Calculated properties

Crystal; Symmetry; Case; Method; Remark; Result
heavily doped InGaZnO₄ (R3m) in which 3.1×10²¹ tantalum atoms per cm³ replace 25% of the gallium atoms; -; crystal with Ga and Zn in separate layers, periodic array of neutral dopants, at the undoped r2SCAN lattice, no spin-orbit coupling; LAK on r2SCAN geometries; "not checked against measurements; dopant states pin the Fermi level, so the carrier count is an estimate"; "shift of the valence band maximum on doping, referenced to the host atomic cores -0.198 eV; remaining spectral weight at the top of the valence band 93 %; Ta-projected weight of the valence-band edge 0.8 %; minority-spin VBM minus majority-spin VBM 0.017 eV; conduction-band shift ΔE_c relative to the undoped crystal, aligned at the host cores 0.021 eV; remaining spectral weight at the bottom of the conduction band 96 %"
non-crystalline Al₂O₃ with 7.2 surface OH groups per square nanometer; -; "reaction [C6H5N]H* + Ru(EtCp)2 → [C6H5N]Ru(EtCp)* + EtCpH (Ru(EtCp)2 = bis(ethylcyclopentadienyl)ruthenium) at a full inhibitor layer of aniline (bound by aniline + OH* → C6H6N* + H2O; 4.5 per nm²), less one molecule per cell,, 1.11 nm² cell"; rev-vdW-DF2//r2SCAN+rVV10; "not checked against measurements; a higher saddle may lie on the way; one patch of a glass that a learned potential made; the slab has a lower form"; apparent activation energy relative to the separated reactants 3.27 eV
amorphous InGaZnO₄ with a low mass density of 5.53 g cm⁻³; -; "Zn atom (bonded to 4 O; to 5 O without the defect; 2.18 Å from the defect) at an O vacancy (charge 0; the missing O was bonded to 1 In, 1 Ga and 2 Zn; nearest metals In at 1.9 Å, Zn at 2.0 Å, Zn at 2.2 Å, Ga at 2.3 Å and Zn at 3.6 Å)"; r2SCAN; "such values missed their lab check; a learned potential made the glass; the sign means little, as η is near 1"; "QCC C_Q for Zn-67 -14.5 MHz; asymmetry parameter of the nuclear quadrupole interaction 0.92"
gas-phase DEA reaction e⁻ + RuF → Ru + F⁻; -; -; CCSD(T)//ωB97X-D3(BJ); "not checked against measurements; includes a large, rough spin-orbit shift; an atom's spin-orbit lowering may be too small"; thermochemical reaction threshold ΔE(0 K) 0.92 eV
3C-SiC; No. 216; V_C-B_C associate, in its lowest form at each charge; HSE06; not checked against measurements; "min eig(P_ij), elastic dipole tensor, q = -1, E_F − E_VBM = 0 (positive for expansion) -6.1 eV; elastic dipole tensor, middle principal component, q = -1, E_F at VBM, positive if the defect expands the lattice -3.8 eV; most positive principal value of the elastic dipole tensor for charge state -1, Fermi level pinned at the VBM (positive for an expansive defect) 20.7 eV"
gaseous TaH2; -; -; ωB97M(2)//PBE0-D3(BJ); -; energy of the BS doublet above the quartet 24.2 kJ mol⁻¹
non-crystalline SiO₂ with 4.1 surface OH groups per square nanometer; -; "reaction [C4H10O2Si]H* + Hf(NMe2)4 → [C4H10O2Si]Hf(NMe2)3* + HNMe2 (Hf(NMe2)4 = tetrakis(dimethylamido)hafnium) at a full inhibitor layer of butyltrihydroxysilane (bound by Si(nBu)(OH)3 + H* → SiC4H11O2* + H2O; 2.8 per nm²), less one molecule per cell,, 1.45 nm² cell, gas at 10 Pa"; transition-state theory on HSE06-D3(BJ)//r2SCAN+rVV10; "not checked against measurements; from a constrained structure, not a true saddle; one patch of a glass that a learned potential made; the slab has a lower form; with estimated vibrations"; "log10 of the site-normalised net rate (s⁻¹) at 150 °C, parallel reactions not considered 4.1; log10 of the site-normalised net rate (s⁻¹) at 250 °C, parallel reactions not considered 3.4; log10 of the site-normalised net rate (s⁻¹) at 350 °C, parallel reactions not considered 2.1"
bare m-ZrO₂(1̄11) surface; -; ordered monolayer of the sulfonic acid C8H18O3S (R-SO3H → RSO3* + H*, R = octyl, H* on a surface anion), 2.25 molecules per nm², 1 per cell; r2SCAN+rVV10 on rev-vdW-DF2 geometries; not checked against measurements; reaction energy per molecule relative to the uncoated surface and gas-phase molecules (negative = favorable) -3.84 eV
Langmuir–Hinshelwood step cyclo[C(CHC)CHCHCHCHCH](a) + O(a) → cyclo[C(CC)CHCHCHCHCH](a) + OH(a) over Ru(101̄5); -; -; RPBE//rev-vdW-DF2; not checked against measurements; Δ_rE for separately adsorbed species 0.51 eV
Mg on Ta's site in amorphous Ru37Ta37N26; -; mean over sites; r2SCAN; a learned potential made the glass; "Bader charge of Mg 1.67 e; volume of the Bader basin of Mg 5.2 Å^3; magnetic moment on Mg 0.0 Bohr magnetons; shortest interatomic distance from Mg 2.08 Å"
HfF₄(100) slab with one more HfF₄ unit; -; reaction Hf* + 4 F* + CH4(g) → HfF3(CH3)(g) + HF(g) at the added Hf atom (originally bonded to 6 F), 1.52 nm² cell; ωB97M-V//r2SCAN+rVV10; r2SCAN+rVV10 missed its lab check on which materials etch; ΔE_overall per atom removed 4.37 eV
romarchite (SnO); -; Co_Sn, with the pure elements as reservoirs; rev-vdW-DF2 with HSE06 band edges; "an unsure finite-size correction; not checked against measurements"; "ΔH_f (E_F = E_VBM + E_g/2) 2.00 eV; lowest-formation-energy charge state at midgap 0.00 e"
bare Cu(111); -; "reaction SiMe3(NEt2) → C7H18NSi* + H* (by C-H scission; SiMe3(NEt2) = (diethylamino)trimethylsilane), 0.88 nm² cell, gas at 10 Pa"; transition-state theory on r2SCAN+rVV10; "this method missed its lab check on sticking probabilities; assumes that the H is carried off"; "log10 of the site-normalised net rate (s⁻¹) at 150 °C, parallel reactions not considered 3.1; log10 of the site-normalised net rate (s⁻¹) at 250 °C, parallel reactions not considered 2.3; log10 of the site-normalised net rate (s⁻¹) at 350 °C, parallel reactions not considered 1.8; log10 of the site-normalised net rate (s⁻¹) at 450 °C, parallel reactions not considered 1.5"
adsorbed CH₃NH₂ on Mo(321); -; -; optB88-vdW//rev-vdW-DF2; the same calculation in rev-vdW-DF2 missed its lab check on binding energies; "harmonic-oscillator adsorption free energy at 10 Pa, 200 °C -0.17 eV; harmonic-oscillator adsorption free energy at 10 Pa, 300 °C 0.06 eV; harmonic-oscillator adsorption free energy at 10 Pa, 400 °C 0.30 eV"
ScAl7N8; Cm; interstitial Zn, an ordered alloy; DD-RSH-CAM; "a charge may not be stable; a lower state may be missing; not converged with the cell's size; this method missed its lab check"; "(2-/1-) level relative to the valence band maximum 5.81 eV; (2-/1-) level's depth below the conduction band minimum 0.20 eV"
clean RuAl(110); -; "surface Ru atom (bonded to 6 Al and 4 Ru, and to S of the adsorbate; 0.2 Å above the adsorbate-free surface's top heavy atom) beside reacted SF6 (split into F3S (on Ru), 2 × F (on Al and Ru) and F (on Al)), coverage 1.00 per nm²"; r2SCAN+rVV10; other products may be lower; "shortest Ru-Al bond distance 2.54 Å; max. Ru-Al bond distance 2.75 Å; minimum Ru–Ru bond length 3.02 Å; longest Ru–Ru bond 3.14 Å; Ru–S bond length to the adsorbate 2.01 Å"